Formula & Space group & Case & Functional & Remark & Result \\
\hline
WMo₂S₅Te & #8 & nanosheet, 1 layer & PBEsol & doubtful: it includes the strain energy of another functional's geometry & ΔE_f -0.80 eV atom⁻¹ \\
FeAu4 & - & (101) film, about 8 Å thick ({551} on the underlying cubic axes), with Cu for the outermost Au & PBEsol & - & E_vac − E_F 4.86 eV \\
BaZnSn2 & C2/c & Au substituting for Zn, 1 in 8 & PBEsol & - & energy of substitution -0.60 eV \\
VBiO₃ & #62 & (100) surface, 8.4 Å film & PBEsol+DMFT & - & largest screened d-shell local moment in the paramagnetic phase 1.960 μ_B; max. d-shell μ_inst 2.159 μ_B \\
Y₆Zn₃SiGe₂ & #12 & - & r²SCAN+D3(BJ) & - & ΔE_f -0.60 eV atom⁻¹ \\
stannite-type Cu₂CdSnTe₄ & - & Ca_Cd center, 1 in 4 & HISS & - & calculated largest E_g near the Fermi energy 1.208 eV; calculated gap between the highest occupied and lowest unoccupied levels 1.208 eV \\
Co₂ZnSn₄ & #166 & (101̄1) surface, 10.8 Å film & rev-vdW-DF2 & - & average DOS within approximately ±0.2 eV of the Fermi level 0.721 states/eV per atom \\
Ta10Nb3 & P-1 & (010) surface, 16.2 Å film & r2SCAN & - & mean distance to the closest neighbouring atom 2.760 Å; separation of the film's two opposite outermost atomic planes 15.25 Å; smallest interatomic separation 2.557 Å \\